Simulation summary

With r2SCAN+rVV10 on rescaled r2SCAN geometries, we obtain for I bound to the Al vacancy in AlRh in #221 (remark: not checked against measurements; the small cell strains the interstitial, raising its energy) a log10 of the vacancies per host atom needed to trap half of the I (100 °C) of -103.3, a log10 of the vacancies per host atom needed to trap half of the I (400 °C) of -57.2 and a log10 of the vacancies per host atom needed to trap half of the I (800 °C) of -35.8.